Relaxed structures from a DFT study of these cases:
- bulk wurtzite Al0.67Sc0.33N; ordered alloy with zigzag chains of the rarer cation, stress-free
- bulk fcc Pd; stress-free
- a shorted capacitor of wurtzite Al0.67Sc0.33N (0001) between Pd(110) electrodes; 8 cation planes thick, ordered alloy with zigzag chains of the rarer cation, fcc Pd strained to fit the film, abrupt single-domain model

They can include metastable forms, forms that only their symmetry keeps from distorting, and reference structures, such as a clean host or a free molecule. Many lattices were held, and may come from another functional. Learned potentials proposed many of the starting structures, and made any amorphous part.

A periodic stack of film and electrode (48 Al, 72 N, 56 Pd and 24 Sc atoms), relaxed in r2SCAN+rVV10 with its third lattice vector free:
200
Lattice="5.6364 0 0 -2.8182 14.7152 0 -1.2905 -5.9662 30.38" pbc="T T T"
N -0.833 4.678 0.023
Al 2.887 11.255 0.049
Al 2.804 1.409 0.072
Al -0.025 3.03 0.132
Al -0.003 6.321 0.117
Al 0.047 12.757 0.132
N 2.918 7.817 1.885
N 2.948 11.346 1.939
N 2.915 1.528 1.965
N 0.097 2.843 2.005
N 0.108 6.505 1.984
N 0.118 12.644 1.996
N 2.638 4.667 2.142
N -0.133 9.561 2.051
N 5.496 -0.232 2.182
Sc -0.881 4.679 2.332
Sc 1.957 -0.267 2.42
Sc 1.938 9.578 2.407
Al 1.871 2.979 2.544
Al 1.883 6.368 2.514
Al -0.951 7.921 2.519
Al -0.926 11.205 2.535
Al 1.903 12.784 2.532
Al 4.681 1.435 2.582
N 1.804 2.874 4.432
N 1.81 6.471 4.406
N -1.025 7.811 4.405
N -1.005 11.319 4.424
N 1.818 12.679 4.424
N 4.611 1.536 4.455
N 2.04 -0.258 4.625
N -0.788 4.674 4.617
N 2.03 9.572 4.599
Sc -0.051 -0.246 4.892
Sc 2.766 4.673 4.856
Sc -0.042 9.557 4.934
Al 2.833 1.433 5.014
Al 0.018 2.997 4.988
Al 0.022 6.353 4.965
Al 2.842 7.901 5.001
Al 2.851 11.236 5.004
Al 0.034 12.775 4.994
N 2.91 1.532 6.9
N 0.095 2.887 6.88
N 0.103 6.458 6.861
N 2.923 7.797 6.887
N -2.71 11.339 6.892
N 0.108 12.68 6.885
N -0.129 -0.245 7.094
N 2.683 4.668 7.072
N -0.119 9.564 7.108
Sc -0.864 4.674 7.332
Sc 1.958 -0.251 7.361
Sc 1.965 9.565 7.397
Al 4.697 1.442 7.457
Al 1.872 2.989 7.453
Al 1.875 6.347 7.45
Al -0.935 7.882 7.469
Al -0.932 11.244 7.47
Al 1.885 12.788 7.463
N -1.014 1.542 9.343
N 1.798 2.886 9.339
N 1.798 6.451 9.336
N 1.806 12.69 9.348
N -1.015 7.783 9.351
N -1.012 11.342 9.351
N 2.033 -0.244 9.582
N -0.784 4.669 9.561
N 2.035 9.564 9.599
Sc -0.068 -0.236 9.829
Sc 2.756 4.667 9.816
Sc -0.067 9.559 9.85
Al 2.849 -1.937 9.928
Al 2.846 1.457 9.919
Al 0.026 2.983 9.927
Al 0.032 6.349 9.94
Al 2.85 7.865 9.94
Al -2.786 11.258 9.935
N 2.933 -2.048 11.808
N 2.931 1.567 11.802
N 0.108 2.872 11.815
N 0.118 6.461 11.824
N 2.939 7.753 11.82
N -2.699 11.364 11.81
N 2.672 4.667 12.016
N -0.145 -0.239 12.065
N -0.14 9.559 12.074
Sc 1.986 -0.235 12.215
Sc -0.862 4.67 12.249
Sc 1.99 9.554 12.231
Al 4.694 -1.945 12.406
Al -0.951 1.463 12.418
Al 1.88 2.988 12.408
Al 1.882 6.341 12.434
Al -0.944 7.862 12.443
Al -0.941 11.257 12.417
N 4.617 -2.067 14.298
N -1.028 1.571 14.327
N 1.809 2.878 14.296
N 1.812 6.455 14.334
N -1.018 7.757 14.349
N -1.021 11.372 14.313
N 2.084 -0.238 14.368
N -0.766 4.678 14.395
N 2.095 9.551 14.374
Sc -0.008 -0.25 14.6
Sc 0.011 9.565 14.639
Al 2.838 -1.888 14.839
Al 0.029 3.038 14.847
Sc 2.805 4.66 14.769
Al 2.813 1.416 14.877
Al 0.031 6.304 14.898
Al 2.833 7.915 14.914
Al -2.802 11.199 14.858
N -0.141 -0.255 16.702
N 0.063 2.952 16.731
N -0.11 9.573 16.74
N 2.888 -1.992 16.759
N 2.848 1.501 16.811
N 0.079 6.401 16.814
N -2.754 11.299 16.788
N 2.668 4.681 16.923
N -2.758 7.853 16.867
Al -0.908 1.403 17.082
Al -0.936 -1.852 17.187
Al -0.896 7.956 17.199
Al -0.922 11.17 17.167
Al 1.828 3.027 17.412
Al 1.864 6.318 17.393
Sc 1.813 -0.315 17.463
Sc -0.908 4.662 17.501
Sc 1.81 9.625 17.59
Pd 0.348 -2.787 19.118
Pd 3.177 1.335 19.111
Pd 3.171 -2.748 19.153
Pd -2.517 7.733 19.213
Pd 0.339 1.254 19.264
Pd 0.327 7.768 19.37
Pd 3.086 3.97 19.625
Pd 0.336 3.914 19.708
Pd -1.076 -0.729 20.388
Pd 1.763 -0.731 20.385
Pd -1.071 9.916 20.383
Pd 1.722 9.926 20.399
Pd -1.098 5.942 20.785
Pd 1.709 5.958 20.797
Pd -1.132 2.178 21.282
Pd 1.754 2.154 21.309
Pd 0.345 -2.675 21.774
Pd 3.164 -2.674 21.815
Pd -2.49 8.068 21.894
Pd 0.333 8.084 22.012
Pd -2.492 4.192 22.421
Pd 0.325 0.235 22.536
Pd 0.327 4.175 22.47
Pd 3.159 0.223 22.588
Pd 4.588 -4.554 23.193
Pd -1.053 10.161 23.175
Pd -1.068 6.24 23.489
Pd 1.766 6.233 23.523
Pd -1.061 -1.639 23.936
Pd 1.754 -1.635 23.932
Pd 1.785 2.292 23.942
Pd -1.039 2.294 23.953
Pd -2.428 8.343 24.656
Pd 0.401 8.328 24.688
Pd -2.415 4.333 25.156
Pd 0.408 4.34 25.231
Pd 0.359 -3.508 25.319
Pd 3.17 -3.511 25.335
Pd 0.383 0.396 25.301
Pd 3.208 0.409 25.347
Pd -1.004 6.472 26.097
Pd 1.878 6.465 26.151
Pd -1.047 -1.494 26.723
Pd 1.83 -1.483 26.739
Pd -0.99 2.505 26.693
Pd 1.848 2.478 26.657
Pd -3.853 9.307 26.788
Pd -1.03 9.291 26.778
Pd -2.301 4.765 27.804
Pd 0.396 -3.371 27.944
Pd 0.419 0.479 27.897
Pd 0.545 4.41 27.942
Pd 3.198 -3.514 28.008
Pd 3.234 0.653 28.013
Pd 0.391 7.252 28.104
Pd -2.413 7.56 28.262
N -2.338 1.736 29.777
N -2.269 5.363 29.824
N 3.261 -4.335 29.873
N 0.443 -3.123 29.948
N 0.47 0.494 29.921
N 0.764 3.658 30.024
N 0.557 6.791 30.048
Sc -1.314 3.527 30.202
N -2.079 8.459 30.24
Sc 1.486 -1.314 30.267
Al 1.537 1.961 30.353
Sc 1.48 8.625 30.363
